- CsBeVO₄ (No. 216): r2SCAN+rVV10 magnetization M 0.00 μ_B/atom
- TlCrGeS4 (P2/m): r²SCAN magnetization M 0.00 μ_B/atom
- BiCdAsBr₂ (No. 156): r2SCAN+D4 magnetization M 0.00 μ_B/atom
- KAg₃O₄ (No. 223): r²SCAN magnetization M 0.00 μ_B/atom
- Ca₂IClF₂ (No. 99): vdW-DF3-opt2 magnetization M 0.00 μ_B/atom
- LiMg₂Ni₂Sb₂ (No. 160): r²SCAN magnetization M 0.00 μ_B/atom
- BaPtBi₃ (No. 107): GGA-PBEsol magnetization M 0.00 μ_B/atom
- Tl₂SnS₃ (No. 12): r2SCAN+rVV10 magnetization M 0.00 μ_B/atom
- PaTc₂Sb (No. 225): r²SCAN magnetization M 0.00 μ_B/atom
- Y2PdSi3 (P6/mmm): r²SCAN magnetization M 0.00 μ_B/atom
- Sc₃ZrCu₄ (No. 229): r²SCAN magnetization M 0.00 μ_B/atom
- Li₄ScTeBr₅ (No. 12): HSE magnetization M 0.00 μ_B/atom
- TaV2Os (F-43m): r²SCAN magnetization M 0.00 μ_B/atom
- Na₂Li₂MgTl₅ (No. 127): r²SCAN magnetization M 0.00 μ_B/atom
- Hf₃Zr₃ReBi₂ (No. 40): r²SCAN magnetization M 0.00 μ_B/atom
- MoSe₂O₇ (No. 5): r2SCAN+rVV10 magnetization M 0.00 μ_B/atom
- KLiGa₂Sb₂ (No. 156): r2SCAN+rVV10 magnetization M 0.00 μ_B/atom
- Rb₂Al₂Sb₂O₇ (No. 164): r²SCAN magnetization M 0.00 μ_B/atom
- Pt₅InAs (No. 123): r²SCAN magnetization M 0.00 μ_B/atom
- Pt₂Al₃ (No. 164): rev-vdW-DF2 magnetization M 0.00 μ_B/atom
- Ir₃ZnGa₂ (No. 123): r²SCAN magnetization M 0.00 μ_B/atom
- Li₆MoN₄ (No. 137): r²SCAN magnetization M 0.00 μ_B/atom
- In₃GaN₄ (No. 121): r²SCAN magnetization M 0.00 μ_B/atom
- tungsten oxytrichloride (No. 44): r2SCAN+rVV10 magnetization M 0.00 μ_B/atom
- rubidium calcium bromide (No. 62): r²SCAN magnetization M 0.00 μ_B/atom
- SrLa2O4 (Pnma): r²SCAN magnetization M 0.00 μ_B/atom
- InAsO₄·H₂O (No. 2): r2SCAN+rVV10 magnetization M 0.00 μ_B/atom
- KBi (No. 63): r2SCAN+rVV10 magnetization M 0.00 μ_B/atom
- Rb₃TaO₄ (No. 121): r²SCAN magnetization M 0.00 μ_B/atom
- Ba₄Pd₃Si₅ (No. 25): r²SCAN magnetization M 0.03 μ_B/atom
- Tl₆In₆Se₁₁S (No. 12): r2SCAN+rVV10 magnetization M 0.00 μ_B/atom
- LaCd₃ (No. 63): r²SCAN magnetization M 0.00 μ_B/atom